Relaxed structures from a DFT study of interstitial O near the interface of Al2O3 on Ga-terminated GaAs(001)

They can include metastable forms and reference structures, such as a clean host or a free molecule. Learned potentials proposed many of the starting structures, and made any amorphous part.

A periodic cell (Al56As48Ga56H2O96), relaxed in r2SCAN:
258
Lattice="11.3358 0 0 0 11.3358 0 -0.0466 0.1965 31.2178" pbc="T T T"
Ga 8.14 2.75 0.2
O 1.775 4.105 0.242
Ga 8.652 8.631 0.165
Ga 2.56 8.799 0.251
Ga 0.118 11.239 0.323
Ga 5.687 5.506 0.401
Ga 5.229 0.456 0.538
Ga 2.846 2.897 1.017
As 9.788 4.289 1.399
As 1.246 7.135 1.492
As 7.031 7.251 1.509
As 4.067 10.041 1.739
As 9.862 10.043 1.725
As 1.308 1.329 1.929
As 6.962 1.46 1.861
As 4.309 4.433 2.043
Ga 8.445 5.734 2.932
Ga 11.19 2.967 3.006
Ga 5.594 8.604 3.029
Ga 2.647 5.843 3.095
Ga 11.276 8.535 3.051
Ga 8.423 0.034 3.191
Ga 5.7 2.946 3.342
Ga 2.754 11.346 3.321
As 9.823 1.548 4.512
As 1.29 4.338 4.485
As 9.832 7.126 4.455
As 4.145 7.225 4.488
As 6.984 9.957 4.548
As 4.189 1.5 4.626
As 7.122 4.424 4.582
As 1.295 9.916 4.599
Ga 11.237 0.094 5.924
Ga 11.24 5.749 5.926
Ga 5.578 5.794 5.908
Ga 8.429 8.532 5.922
Ga 5.608 0.071 5.999
Ga 2.723 2.941 5.953
Ga 8.461 2.943 5.985
Ga 2.765 8.576 5.993
As 4.177 4.36 7.335
As 9.835 9.992 7.331
As 1.323 1.493 7.364
As 7.027 1.519 7.376
As 9.862 4.344 7.395
As 1.332 7.152 7.368
As 6.995 7.164 7.371
As 4.175 10.001 7.397
Ga 2.751 0.083 8.795
Ga 8.447 0.079 8.761
Ga 5.582 2.934 8.77
Ga 11.257 2.908 8.793
Ga 8.413 5.741 8.789
Ga 2.772 5.761 8.772
Ga 5.598 8.59 8.8
Ga 11.263 8.6 8.775
As 4.183 1.501 10.187
As 9.845 1.476 10.211
As 1.358 4.332 10.157
As 7 4.328 10.22
As 4.167 7.188 10.211
As 9.829 7.182 10.18
As 1.346 9.999 10.23
As 7.036 10.017 10.177
Ga 11.286 5.766 11.545
Ga 5.627 0.084 11.592
Ga 2.743 2.914 11.572
Ga 8.396 2.862 11.627
Ga 5.597 5.787 11.619
Ga 8.426 8.603 11.61
Ga 11.276 0.093 11.654
Ga 2.765 8.589 11.68
As 9.887 4.312 12.918
As 1.37 1.533 13.049
As 4.139 4.343 12.953
As 1.318 7.124 13.049
As 6.978 7.251 13.044
As 4.249 10.033 13.042
As 6.985 1.454 13.099
As 9.867 9.973 13.051
Ga 8.481 5.76 14.237
Ga 2.88 0.164 14.428
Ga 5.483 2.945 14.396
Ga 11.268 2.982 14.433
Ga 2.767 5.697 14.442
Ga 11.302 8.588 14.495
Ga 8.426 11.312 14.493
Ga 5.541 8.606 14.595
As 6.988 4.44 15.569
As 9.866 1.488 15.795
As 9.831 7.04 15.816
As 1.58 9.969 15.77
As 4 7.179 15.893
As 4.117 1.645 15.983
As 1.351 4.31 15.951
As 7.083 9.951 16.085
Ga 8.221 2.895 16.879
Ga 0.223 0.193 16.964
Ga 5.623 5.811 17.042
Ga 5.814 0.399 17.213
Ga 0.163 5.977 17.313
Ga 8.21 8.017 17.338
Ga 2.382 2.722 17.594
Ga 2.656 8.574 17.665
O 6.99 1.785 17.879
O 6.672 7.149 17.948
O 0.909 7.678 17.89
H 5.04 4.745 18.044
O 1.289 1.24 18.18
O 8.71 3.699 18.444
O 11.168 10.409 18.418
O 4.325 8.398 18.633
O 4.791 11.229 18.681
Al 11.113 8.702 18.797
O 11.258 5.091 18.921
O 9.435 8.006 18.853
O 2.83 3.887 18.991
O 2.319 9.984 19.208
Al 7.551 2.436 19.491
Al 5.828 7.623 19.534
Al 1.124 11.296 19.545
Al 10.036 3.877 19.665
Al 4.019 9.754 19.774
Al 5.219 0.789 20.096
O 6.399 3.782 20.079
Al 4.395 4.049 20.069
Al 1.394 4.753 20.112
O 4.933 6.064 20.217
O 6.931 0.759 20.308
O 9.142 2.311 20.301
O 0.35 3.171 20.337
O 1.891 6.601 20.269
O 7.354 6.913 20.398
O 6.088 9.309 20.434
Al 8.893 7.691 20.574
O -0.005 8.597 20.574
O 4.363 2.233 20.68
Al 7.248 5.201 20.802
O 10.91 11.289 20.759
O 9.06 4.913 20.854
O 1.87 0.888 20.996
Al 3.474 6.7 21.029
O 3.841 8.45 21.15
O 8.75 9.372 21.108
Al 7.347 10.51 21.198
O 4.292 11.016 21.174
Al 9.753 1.134 21.346
O 3.092 4.658 21.261
Al 0.588 7.073 21.401
Al 10.421 9.805 21.568
Al 0.916 2.218 21.659
O 0.33 5.288 21.656
Al 3.405 1.185 21.816
O 9.908 7.132 22.039
O 8.578 0.257 22.22
Al 5.035 9.284 22.227
Al 10.008 5.26 22.386
O 6.782 5.213 22.524
O 10.79 1.847 22.613
O 2.178 2.751 22.814
O 6.48 10.342 22.837
O 3.558 6.555 22.905
Al 2.989 4.493 23.02
O 1.069 7.675 23.012
O 6.055 7.883 23.02
O 6.682 2.111 23.254
O 9.039 3.858 23.31
Al 5.408 6.198 23.301
O 10.778 9.689 23.294
O 4.01 0.852 23.452
Al 7.247 3.792 23.499
O 4.646 4.367 23.59
O 3.752 9.405 23.59
Al 7.672 0.372 23.753
Al 10.661 7.619 23.812
Al 2.663 7.927 23.794
Al 9.868 2.463 23.994
O 10.638 5.821 24.032
Al 7.146 8.888 24.07
O 1.528 0.685 24.272
Al 5.35 1.621 24.28
Al 0.423 10.657 24.428
O 8.262 10.211 24.549
Al 3.116 10.89 24.453
Al 1.569 2.574 24.611
O 2.067 4.445 24.569
O 8.797 7.828 24.651
O 8.768 1.428 24.831
O 11.185 3.088 24.954
O 1.793 9.667 24.99
O 5.31 6.283 25.057
O 6.444 0.526 25.23
O 6.82 4.188 25.158
Al 5.007 4.452 25.368
Al 10.879 4.798 25.402
O 4.68 2.649 25.519
O 2.351 7.177 25.478
O 11.036 8.167 25.549
Al 9.496 9.401 25.475
O 6.126 8.977 25.615
O 10.66 10.762 25.775
O 4.008 11.395 25.937
Al 2.29 5.458 26.033
Al 1.342 8.457 26.222
Al 5.874 7.345 26.311
Al 7.829 1.194 26.427
O 2.044 2.316 26.375
O 9.418 5.121 26.378
Al 5.688 10.544 26.402
Al 8.996 7.127 26.474
Al 3.713 1.72 26.611
Al 7.604 4.591 26.695
O 3.812 4.862 26.653
O 0.654 5.23 26.737
O 7.37 6.518 26.75
O 7.992 2.832 27.113
O 8.886 8.931 27.069
Al 10.606 11.085 27.49
O 4.656 7.241 27.579
O 6.77 11.46 27.619
O 9.195 0.724 27.655
Al 0.87 2.321 27.773
O 2.08 9.011 27.754
O 4.812 9.842 27.847
O 6.136 4.555 27.863
O 10.057 6.988 27.924
O 0.739 0.566 28.005
O 10.68 3.185 28.02
Al 10.539 5.257 28.065
O 4.333 1.626 28.239
Al 4.545 5.555 28.274
Al 3.739 8.514 28.38
Al 9.104 2.381 28.457
O 11.003 9.726 28.512
Al 9.658 8.563 28.753
Al 4.702 11.251 28.84
Al 1.401 10.337 28.945
O 8.723 5.16 28.97
O 1.881 2.873 29.11
O 3.017 5.445 29.051
Al 7.561 11.319 29.301
Al 6.91 4.834 29.428
O 2.957 11.299 29.353
O 8.559 3.776 29.493
Al 3.117 1.734 29.56
O 0.157 5.39 29.583
O 8.37 9.74 29.696
Al 1.752 4.607 29.792
O 5.62 6.019 29.791
O 8.289 1.54 29.912
O 3.513 8.523 30.062
O 5.905 11.343 30.12
H 10.835 0.96 30.377
O 9.802 7.712 30.454
O 1.141 10.096 30.725
O 3.928 1.971 31.079
O 6.726 4.199 31.072
Ga 10.847 6.244 31.147

A periodic cell (Al56As48Ga56H2O96), relaxed in r2SCAN:
258
Lattice="11.3358 0 0 0 11.3358 0 -0.0466 0.1965 31.2178" pbc="T T T"
Ga 8.619 8.68 0.127
Ga 2.554 8.784 0.229
Ga 8.047 2.756 0.282
Ga 0.081 11.223 0.283
Ga 5.252 0.465 0.499
Ga 5.483 5.353 0.49
Ga 2.89 2.985 0.894
As 9.735 4.29 1.362
As 6.953 7.2 1.402
As 1.213 7.109 1.455
As 9.85 10.03 1.728
As 4.061 10.054 1.69
As 1.286 1.432 1.788
As 6.938 1.419 1.917
As 4.253 4.35 2.232
Ga 8.386 5.75 2.889
Ga 11.146 2.964 2.987
Ga 11.264 8.511 3.031
Ga 5.57 8.584 2.971
Ga 2.585 5.865 3.126
Ga 2.717 0.071 3.213
Ga 8.424 11.339 3.212
Ga 5.705 2.876 3.442
As 9.798 7.117 4.429
As 9.813 1.542 4.51
As 1.238 4.331 4.488
As 4.126 7.238 4.474
As 6.955 9.922 4.529
As 1.286 9.954 4.53
As 4.139 1.459 4.647
As 7.122 4.429 4.585
Ga 11.234 0.089 5.912
Ga 11.197 5.747 5.924
Ga 5.558 5.797 5.899
Ga 8.408 8.519 5.913
Ga 2.69 2.937 5.954
Ga 8.46 2.947 5.989
Ga 2.744 8.611 5.957
Ga 5.582 11.37 5.997
As 4.157 4.36 7.321
As 1.313 7.169 7.333
As 9.821 9.988 7.313
As 1.304 1.487 7.368
As 7.008 1.51 7.353
As 9.847 4.343 7.41
As 6.978 7.157 7.37
As 4.154 9.987 7.407
Ga 8.434 0.079 8.748
Ga 2.739 0.084 8.8
Ga 5.569 2.931 8.758
Ga 11.245 2.906 8.803
Ga 8.394 5.74 8.797
Ga 2.753 5.775 8.751
Ga 5.584 8.582 8.806
Ga 11.25 8.601 8.765
As 4.175 1.503 10.185
As 9.83 1.472 10.21
As 1.351 4.341 10.15
As 6.984 4.322 10.219
As 4.151 7.182 10.211
As 9.82 7.184 10.176
As 1.332 9.997 10.229
As 7.027 10.018 10.171
Ga 11.279 5.77 11.547
Ga 5.622 0.088 11.591
Ga 2.738 2.922 11.57
Ga 8.387 2.862 11.631
Ga 5.585 5.785 11.622
Ga 8.421 8.607 11.61
Ga 11.267 0.093 11.656
Ga 2.756 8.59 11.682
As 9.884 4.314 12.92
As 1.366 1.537 13.047
As 4.133 4.343 12.959
As 6.973 7.252 13.04
As 4.244 10.036 13.039
As 6.98 1.455 13.104
As 1.313 7.125 13.053
As 9.863 9.974 13.055
Ga 8.48 5.764 14.241
Ga 2.877 0.169 14.432
Ga 5.482 2.949 14.405
Ga 11.27 2.987 14.441
Ga 2.767 5.702 14.45
Ga 11.3 8.592 14.504
Ga 8.427 11.316 14.5
Ga 5.54 8.612 14.595
As 6.988 4.445 15.575
As 9.87 1.492 15.802
As 9.833 7.041 15.824
As 1.582 9.974 15.777
As 4.002 7.189 15.895
As 4.117 1.649 15.989
As 1.357 4.313 15.961
As 7.085 9.954 16.087
Ga 8.225 2.902 16.888
Ga 0.231 0.201 16.977
Ga 5.625 5.823 17.047
Ga 5.82 0.405 17.216
Ga 0.169 5.981 17.326
Ga 8.216 8.021 17.349
Ga 2.39 2.732 17.618
Ga 2.659 8.578 17.683
O 6.995 1.79 17.886
O 0.913 7.684 17.9
O 6.676 7.156 17.956
H 5.04 4.768 18.051
O 1.297 1.247 18.195
O 11.18 10.414 18.425
O 8.719 3.703 18.451
O 4.327 8.389 18.642
O 4.801 11.232 18.684
Al 11.122 8.71 18.814
O 11.274 5.086 18.927
O 9.445 8.012 18.862
O 2.844 3.891 19.017
O 2.333 9.99 19.22
Al 7.56 2.438 19.501
Al 5.836 7.619 19.55
Al 1.132 11.3 19.562
Al 10.051 3.875 19.672
Al 4.037 9.748 19.783
Al 5.231 0.791 20.099
O 6.409 3.781 20.094
Al 4.396 4.053 20.117
Al 1.406 4.761 20.138
O 6.941 0.76 20.315
O 9.155 2.307 20.3
O 4.939 6.057 20.252
O 1.904 6.615 20.28
O 0.359 3.175 20.361
O 7.364 6.907 20.402
O 6.101 9.31 20.425
Al 8.9 7.692 20.581
O 0.011 8.612 20.59
O 4.374 2.231 20.699
Al 7.266 5.196 20.814
O 10.923 11.284 20.766
O 9.076 4.912 20.857
O 1.876 0.901 21.016
Al 3.478 6.701 21.058
O 8.759 9.371 21.118
O 3.862 8.448 21.161
Al 7.354 10.506 21.198
O 4.304 11.012 21.175
Al 9.771 1.134 21.348
O 3.082 4.666 21.299
Al 0.604 7.089 21.417
Al 10.428 9.81 21.592
Al 0.93 2.233 21.691
O 0.344 5.303 21.656
Al 3.417 1.17 21.817
O 9.92 7.143 22.037
O 8.6 0.249 22.221
Al 5.038 9.28 22.251
Al 10.024 5.268 22.384
O 6.826 5.215 22.541
O 10.8 1.831 22.625
O 6.492 10.341 22.837
O 2.172 2.784 22.854
O 3.559 6.56 22.936
O 1.084 7.683 23.036
O 6.073 7.883 23.01
Al 2.979 4.538 23.084
O 6.726 2.112 23.253
O 9.077 3.849 23.312
Al 5.431 6.198 23.296
O 10.785 9.697 23.324
O 4.016 0.83 23.447
Al 7.294 3.798 23.522
O 4.672 4.379 23.558
O 3.756 9.389 23.622
Al 7.702 0.359 23.754
Al 10.675 7.631 23.821
Al 2.666 7.902 23.861
Al 9.887 2.449 24.008
O 10.668 5.837 24.007
Al 7.174 8.871 24.067
Al 5.378 1.591 24.235
O 1.54 0.682 24.293
Al 0.421 10.669 24.473
Al 3.109 10.882 24.466
Al 1.597 2.606 24.633
O 8.282 10.2 24.552
O 2.085 4.471 24.666
O 8.812 7.825 24.651
O 8.787 1.414 24.859
O 11.206 3.074 24.955
O 5.359 6.282 25.048
O 1.788 9.661 25.02
O 6.457 0.498 25.208
O 6.873 4.189 25.183
Al 5.072 4.43 25.313
Al 10.923 4.798 25.354
O 4.726 2.623 25.461
Al 9.509 9.397 25.495
O 2.357 7.157 25.56
O 11.037 8.171 25.573
O 6.151 8.961 25.608
O 10.64 10.79 25.822
O 4.024 11.384 25.942
O 9.433 5.134 26.287
Al 2.316 5.454 26.298
Al 5.919 7.329 26.313
Al 1.347 8.452 26.259
Al 7.797 1.188 26.422
O 2.086 2.294 26.378
Al 5.68 10.519 26.373
Al 9.031 7.096 26.464
Al 3.764 1.734 26.582
O 3.919 4.771 26.59
Al 7.637 4.608 26.766
O 0.598 5.178 26.752
O 7.405 6.519 26.779
O 7.958 2.804 27.101
O 8.898 8.917 27.083
O 4.709 7.246 27.593
Al 10.573 11.093 27.551
O 6.703 11.508 27.613
O 9.106 0.69 27.822
Al 0.912 2.284 27.752
O 2.117 9.04 27.759
O 6.122 4.615 27.882
O 10.052 6.944 27.944
O 4.856 9.838 27.858
O 0.742 0.551 28.026
O 10.714 3.096 27.972
Al 10.519 5.208 28.006
O 4.388 1.692 28.211
Al 4.438 5.55 28.164
Al 9.093 2.542 28.439
O 2.645 5.644 28.385
Al 3.767 8.527 28.379
O 11.033 9.705 28.503
O 8.814 4.544 28.639
Al 9.686 8.545 28.738
Al 4.839 11.319 28.772
Al 1.452 10.357 28.92
O 1.93 2.908 29.062
Al 7.683 11.454 29.23
O 3.043 11.316 29.298
Al 3.167 1.747 29.522
Al 6.645 4.889 29.508
Al 1.758 4.712 29.558
O 0.077 5.298 29.588
O 8.321 5.469 29.686
O 8.412 9.845 29.696
O 8.271 1.866 29.895
O 5.134 5.763 29.88
O 3.5 8.45 30.057
O 6.01 11.452 30.093
H 10.713 0.883 30.339
O 9.826 7.788 30.455
O 1.181 10.142 30.702
O 6.551 4.023 31.031
O 3.956 1.983 31.056
Ga 10.748 6.243 31.085
O 2.288 4.593 31.156

A periodic cell (Al56As48Ga56H2O96, charge -1, net moment 1 μB), relaxed in r2SCAN:
258
Lattice="11.3358 0 0 0 11.3358 0 -0.0466 0.1965 31.2178" pbc="T T T"
Ga 8.105 2.861 0.179
Ga 2.578 8.818 0.221
Ga 0.053 11.195 0.248
Ga 5.585 5.349 0.382
Ga 5.269 0.491 0.462
Ga 2.876 2.986 0.862
As 9.804 4.329 1.372
As 1.272 7.137 1.47
As 6.889 7.198 1.524
As 4.078 10.098 1.687
As 1.275 1.426 1.776
As 6.958 1.525 1.829
As 9.893 10.034 1.761
As 4.311 4.348 2.13
Ga 8.416 5.751 2.88
Ga 11.187 2.999 2.974
Ga 11.287 8.502 3.034
Ga 5.561 8.651 3.007
Ga 8.417 0.066 3.137
Ga 2.667 5.855 3.074
Ga 2.722 0.097 3.201
Ga 5.709 2.905 3.406
As 9.813 7.124 4.434
As 9.832 1.569 4.486
As 1.293 4.356 4.472
As 4.144 7.25 4.478
As 1.301 9.973 4.531
As 6.979 9.99 4.517
As 4.159 1.483 4.634
As 7.13 4.441 4.577
Ga 11.239 0.109 5.894
Ga 2.716 2.958 5.942
Ga 5.58 5.814 5.891
Ga 11.226 5.756 5.905
Ga 8.426 8.555 5.888
Ga 5.594 0.063 5.991
Ga 8.465 2.959 5.97
Ga 2.753 8.612 5.951
As 4.177 4.378 7.32
As 1.323 7.179 7.336
As 9.835 10.008 7.308
As 1.319 1.504 7.353
As 7.02 1.53 7.355
As 9.867 4.351 7.391
As 6.998 7.184 7.355
As 4.166 10.001 7.394
Ga 8.444 0.093 8.742
Ga 2.767 5.786 8.746
Ga 2.749 0.094 8.785
Ga 5.583 2.949 8.756
Ga 11.257 2.916 8.79
Ga 8.412 5.756 8.775
Ga 5.597 8.595 8.793
Ga 11.259 8.615 8.758
As 1.362 4.349 10.143
As 4.185 1.513 10.175
As 9.843 1.484 10.205
As 7.003 4.34 10.21
As 4.164 7.195 10.205
As 9.832 7.194 10.169
As 1.344 10.009 10.223
As 7.037 10.03 10.166
Ga 11.29 5.777 11.539
Ga 5.629 0.097 11.585
Ga 2.747 2.928 11.563
Ga 8.399 2.873 11.625
Ga 5.598 5.795 11.615
Ga 8.428 8.614 11.603
Ga 11.276 0.101 11.651
Ga 2.765 8.6 11.677
As 4.143 4.349 12.95
As 9.896 4.321 12.917
As 1.375 1.543 13.044
As 1.321 7.131 13.048
As 6.983 7.259 13.037
As 4.253 10.044 13.035
As 6.99 1.462 13.097
As 9.871 9.979 13.051
Ga 8.489 5.769 14.238
Ga 2.884 0.172 14.431
Ga 5.489 2.953 14.4
Ga 11.28 2.991 14.441
Ga 2.777 5.707 14.445
Ga 11.304 8.592 14.504
Ga 8.432 11.319 14.499
Ga 5.545 8.615 14.591
As 6.996 4.449 15.567
As 9.877 1.494 15.799
As 9.838 7.041 15.828
As 1.586 9.974 15.774
As 4.003 7.199 15.887
As 4.123 1.652 15.984
As 1.367 4.316 15.962
As 7.09 9.953 16.085
Ga 8.23 2.906 16.885
Ga 0.234 0.195 16.979
Ga 5.622 5.826 17.035
Ga 5.823 0.404 17.215
Ga 0.173 5.976 17.336
Ga 8.214 8.014 17.358
Ga 2.391 2.725 17.625
Ga 2.647 8.59 17.701
O 7.003 1.788 17.87
O 0.908 7.683 17.903
H 5.033 4.765 18.02
O 6.67 7.153 17.951
O 1.299 1.237 18.194
O 8.721 3.704 18.446
O 11.181 10.402 18.421
O 4.319 8.384 18.628
O 4.793 11.241 18.672
Al 11.115 8.7 18.829
O 11.273 5.075 18.93
O 9.439 7.998 18.867
O 2.847 3.884 19.015
O 2.336 9.981 19.219
Al 7.552 2.422 19.498
Al 5.822 7.605 19.552
Al 1.125 11.289 19.571
Al 10.048 3.861 19.676
Al 4.053 9.739 19.785
Al 5.216 0.788 20.1
O 6.402 3.768 20.082
Al 4.381 4.046 20.134
Al 1.398 4.75 20.159
O 4.91 6.036 20.237
O 6.929 0.752 20.3
O 9.152 2.287 20.283
O 1.881 6.609 20.294
O 0.355 3.159 20.358
O 7.352 6.885 20.396
O 6.103 9.303 20.38
Al 8.888 7.672 20.59
O 0.005 8.605 20.6
O 4.36 2.225 20.705
Al 7.264 5.174 20.816
O 10.906 11.272 20.76
O 9.071 4.891 20.858
O 1.862 0.889 21.015
Al 3.46 6.689 21.067
O 3.882 8.43 21.148
O 8.749 9.349 21.123
Al 7.338 10.487 21.191
O 4.291 11.004 21.16
Al 9.755 1.121 21.35
O 3.055 4.651 21.303
Al 0.576 7.07 21.437
Al 10.415 9.802 21.603
Al 0.914 2.22 21.701
O 0.333 5.275 21.669
Al 3.401 1.158 21.823
O 9.921 7.111 22.026
O 8.577 0.233 22.209
Al 5.021 9.248 22.284
Al 10.012 5.234 22.403
O 6.805 5.194 22.531
O 10.779 1.823 22.622
O 6.472 10.313 22.818
O 2.16 2.764 22.857
O 3.531 6.55 22.932
O 6.064 7.853 23.01
Al 2.954 4.526 23.099
O 1.059 7.659 23.053
O 6.699 2.082 23.238
O 9.048 3.822 23.299
Al 5.406 6.17 23.308
O 10.785 9.704 23.325
O 4.007 0.789 23.435
Al 7.262 3.769 23.513
O 4.651 4.37 23.543
O 3.731 9.358 23.624
Al 7.687 0.346 23.754
Al 10.654 7.595 23.842
Al 2.637 7.87 23.899
Al 9.867 2.437 24.018
O 10.65 5.798 24.026
Al 7.179 8.837 24.072
Al 5.36 1.556 24.236
O 1.537 0.661 24.288
O 8.267 10.187 24.537
Al 0.419 10.654 24.486
Al 3.092 10.86 24.47
O 8.839 7.831 24.596
Al 1.584 2.602 24.652
O 2.082 4.447 24.686
O 8.767 1.394 24.851
O 11.188 3.058 24.956
O 1.778 9.632 25.034
O 5.278 6.267 25.051
O 6.442 0.469 25.198
O 6.828 4.174 25.155
Al 5.033 4.414 25.318
O 4.674 2.603 25.423
Al 10.92 4.779 25.404
Al 9.508 9.397 25.475
O 2.331 7.123 25.587
O 11.029 8.147 25.577
O 6.13 8.939 25.59
O 10.634 10.785 25.822
O 4.003 11.376 25.935
O 9.42 5.099 26.311
Al 5.893 7.302 26.314
Al 1.329 8.424 26.287
Al 7.781 1.157 26.44
O 2.043 2.268 26.393
Al 2.307 5.428 26.394
Al 5.652 10.489 26.362
Al 9.051 7.098 26.463
Al 3.731 1.733 26.575
O 3.909 4.696 26.633
O 7.422 6.522 26.602
Al 7.613 4.608 26.731
O 0.583 5.119 26.803
O 7.883 2.786 27.059
O 8.91 8.901 27.051
O 4.677 7.22 27.582
Al 10.524 11.083 27.559
O 6.624 11.5 27.613
O 9.022 0.615 27.801
Al 0.85 2.294 27.771
O 2.105 9.02 27.777
O 4.825 9.819 27.843
O 6.18 4.774 27.866
O 10.057 6.925 27.944
O 0.69 0.555 28.039
O 10.648 3.092 28.014
Al 10.378 5.156 28.091
O 4.38 1.706 28.189
Al 4.482 5.505 28.199
O 2.637 5.644 28.375
Al 3.767 8.499 28.387
Al 8.954 2.747 28.463
O 11.017 9.694 28.499
O 8.678 4.553 28.747
Al 9.67 8.516 28.735
Al 4.861 11.326 28.727
Al 1.437 10.361 28.898
O 1.905 2.908 29.062
Al 7.696 11.426 29.198
Al 7.036 5.383 29.336
O 3.035 11.323 29.263
Al 3.16 1.75 29.49
Al 1.735 4.72 29.546
O 7.48 7.066 29.471
O 0.056 5.303 29.614
O 8.365 9.793 29.667
O 8.26 1.871 29.881
O 5.083 5.675 29.871
O 3.524 8.458 30.073
O 6.005 11.446 30.079
H 10.681 0.889 30.343
O 9.888 7.816 30.515
Ga 7.998 8.221 30.739
O 1.193 10.153 30.691
O 7.002 4.482 30.924
O 3.953 1.996 31.026
Ga 10.834 6.308 31.107
O 2.204 4.591 31.172
